Simulation summary

ZrO2 (Pca21), K on Zr's site by DD-RSH-CAM -> (1−/0) defect level above the top of the valence band 1.85 eV, (1−/0) defect level below the bottom of the conduction band 4.59 eV, (3−/1−) defect level above the top of the valence band 2.37 eV, (3−/1−) defect level below the bottom of the conduction band 4.07 eV
SiO2 (C2221, orthorhombic), F replacing O, direct coordinates 0.16 0.22 0.95, Wyckoff symbol 8c by r2SCAN with HSE06 band edges -> (0/1+) defect level above the top of the valence band 4.78 eV, (0/1+) defect level below the bottom of the conduction band 2.71 eV, (1−/0) defect level above the top of the valence band 5.29 eV, (1−/0) defect level below the bottom of the conduction band 2.20 eV
La4N2Se3 (C2/c, monoclinic), vacancy on the La sublattice, on the 8f position with (x, y, z) = (0.16, 0.42, 0.57) by HSE06 -> (2+/3+) defect level above the top of the valence band 1.17 eV, (2+/3+) defect level below the bottom of the conduction band 1.22 eV
Ca3Ge2As4 (P21/c), O on As's site, site 4e at 0.0 0.56 0.75 by r2SCAN with HSE06 band edges -> (1−/1+) defect level above the top of the valence band 0.55 eV, (1−/1+) defect level below the bottom of the conduction band 0.67 eV